## RbCd4P2Sb in R-3m
HSE06 results
calculated minimum direct band gap: 0.287 eV

## hexagonal ThTlInF₆ in P-6
HSE06 results
calculated minimum direct band gap: 3.445 eV

## orthorhombic Au₂CaSiS₄ in Pmn2₁
DD-PBE0+SOC results
calculated minimum direct band gap: 3.147 eV

## rhombohedral ScGa₂Al₂N₅ in R3m, biaxially strained by -1% in the (0001) plane
HSE06 results
calculated minimum direct band gap: 3.865 eV
strain energy: 3.148 meV per atom
average in-plane stress (σxx + σyy)/2 (tensile > 0): -4.433 GPa

## ZnCdP4 in Pc, +4.5% shear strain between [010] and [001]
HSE06 results
calculated minimum direct band gap: 2.468 eV

## Mg2Cd2STe3 in Cm, -2.4% biaxial strain in the (001) plane
HSE06 results
calculated minimum direct band gap: 2.008 eV

## rhombohedral Cd₆ZnS₇ in R3m
r²SCAN-L results
calculated minimum direct band gap: 1.374 eV

## tetragonal In₂AlAsSb₂ in I-4m2, biaxially strained by +4.5% in the (001) plane
HSE06 results
calculated minimum direct band gap: 0.252 eV

## monoclinic Al₃BNP₃ in Cm, 4 GPa
HSE06 results
calculated minimum direct band gap: 0.944 eV

## tetragonal MgCd₂Hg₂Se₅ in I-4m2, uniaxial strain ∥ [110]: -3.6%
HSE06 results
calculated minimum direct band gap: 0.849 eV
strain energy: 2.986 meV per atom
uniaxial tensile stress (negative in compression): -0.876 GPa

## triclinic LiC₂HO₂ in P-1, uniaxial [100] strain of +3%, laterally clamped
HSE06 results
remark: doubtful: the step to a band edge, which was taken from another method's bands, may not hold here
calculated minimum direct band gap: 4.744 eV

## monoclinic Na₂SnZrS₄ in P2/m
r²SCAN0 results
calculated minimum direct band gap: 1.209 eV

## monoclinic Cd₂Si₂PSbAs₂ in C2, uniaxial strain ∥ [010]: +1%
LDA results
calculated minimum direct band gap: 0.516 eV

## cubic CTe₂ (carbon ditelluride) in Pa-3, 1.5 GPa
B3LYP results
calculated minimum direct band gap: 2.014 eV

## tetragonal InAlN₂ in I-42d
revPBE0 results
calculated minimum direct band gap: 3.242 eV
measured: Al0.5In0.5N (alloy, wurtzite, P63mc): optical gap = 2.56 eV (film, sputtered on sapphire, degenerate n-type 10^20-10^21 cm-3, Burstein-Moss shifted)

## rhombohedral RbIrS₂ in R-3m, using the CsIrS₂ cell parameters
CAM-B3LYP results
calculated minimum direct band gap: 5.363 eV

## tetragonal CuBO₂ in I-42d
HSE06 results
calculated minimum direct band gap: 3.086 eV

## tetragonal HfZrGe₂O₈ in I-4m2, biaxially strained by +1.6% in the (100) plane
DD-r²SCANH results
calculated minimum direct band gap: 7.173 eV

## In2Ga5P3As4 in R3m
HSE06 results
calculated minimum direct band gap: 1.347 eV

## triclinic AlIn₃P₂AsSb in P1
HISS results
calculated minimum direct band gap: 1.631 eV

## CsRbNa2Ti2O6 in Amm2, +3.6% uniaxial strain along [100]
PBE0-1/3 results
calculated minimum direct band gap: 6.922 eV

## monoclinic Cs₂Na₃LiF₆ in C2
DD-r²SCANH results
calculated minimum direct band gap: 11.53 eV

## chalcopyrite zinc tin phosphide in I-42d, under biaxial strain of +2.4% in the (100) plane, other dimensions fixed
DD-r²SCANH+SOC results
calculated minimum direct band gap: 1.346 eV
measured: unstrained ZnSnP2 (I-42d): band gap = 1.66 eV (298 K, direct)

## hexagonal AgCuGa₂O₄ in P-6m2, under biaxial strain of -3.6% in the (0001) plane, other dimensions fixed
r2SCAN results
calculated minimum direct band gap: 1.730 eV